With r²SCAN on r²SCAN+rVV10 geometries, we obtain for a surface Si atom (bonded to 3 N, and to F of the adsorbate; 0.2 Å below the adsorbate-free surface's top heavy atom; Si-N 1.68 to 1.77 Å, Si-adsorbate F 1.57 Å; one of 3 alike) beside reacted octafluorocyclobutane (split into C4F5 (on N and Si) and 3 × F (on Si)) on pristine β-Si₃N₄(0001) (surface concentration Γ = 0.67 nm⁻²) (remark: the surface is metastable, as it has a lower form; other products may be lower) a Bader charge of Si (ground state) of 3.13 e, a Bader charge of Si (with the core hole, counting its charge) of 3.15 e and a range of the initial-state Si 2p3/2 shifts over the like atoms (highest less lowest) of 0.18 eV.
Calculations on a surface Si atom (bonded to 3 Si, and to N of the adsorbate; 1.4 Å below the adsorbate-free surface's top heavy atom) beside reacted Sn(NMe2)4 (split into C6H18FN3Sn (with F from the slab, with no bond to the surface) and C2H6N (on Si)) on dimerized Si(100) (2×1) with a monolayer of F, one on each dimer atom (surface concentration Γ = 0.85 nm⁻²) with r²SCAN on r²SCAN+rVV10 geometries (remark: other products may be lower) yield a Bader charge of Si (ground state) of 1.05 e and a Bader charge of Si (with the core hole, counting its charge) of -0.20 e.
With r²SCAN on r²SCAN+rVV10 geometries, we obtain for a surface Si atom (bonded to 3 O, and to O of the adsorbate; 1.5 Å below the adsorbate-free surface's top heavy atom) beside reacted atomic O (turned into H2NO (with NH2 from the slab, on Si)) on α-cristobalite SiO2(101) with 4.9 NH2 per nm² (coverage 0.61 per nm²) (remark: one of several forms of this termination; the surface is metastable, as it has a lower form; other products may be lower) a Bader charge of Si (ground state) of 3.22 e and a Bader charge of Si (with the core hole, counting its charge) of 3.48 e.